Calculated properties

formula  space group  method  result
WCrSi4  C2/m  SevenNet-l3i5 (machine-learned potential)  lowest ω_opt(Γ) (< 0 if imaginary) 170.0 cm-1
PtPBr  P3m1  PBE+D3(BJ)  lowest ω_opt(Γ) (< 0 if imaginary) 108.2 cm-1
NiAgIn3  P3m1  DFT (PBE)  lowest ω_opt(Γ) (< 0 if imaginary) 66.55 cm-1
monoclinic Bi2Sb4Te9  C2/m, No. 12  PET-OMAD-S+D3(BJ) (machine-learned potential)  lowest ω_opt(Γ) (< 0 if imaginary) 39.73 cm-1
tetragonal RuIrCo3  I4mm, No. 107  MACE-MPA-0 (machine-learned potential)  lowest ω_opt(Γ) (< 0 if imaginary) 105.6 cm-1
hexagonal ordered AlSe0.5S0.5  P63mc, No. 186  PBE+D3(BJ)  lowest ω_opt(Γ) (< 0 if imaginary) 22.11 cm-1
monoclinic GaAl5P2As4  Cm, No. 8  DFT (PBE)  lowest ω_opt(Γ) (< 0 if imaginary) 78.43 cm-1; average ε∞ 9.587; long-wavelength index of refraction (isotropic average) 3.096
trigonal TaSiC2  P3m1, No. 156  DFT (PBEsol)  lowest ω_opt(Γ) (< 0 if imaginary) 58.02 cm-1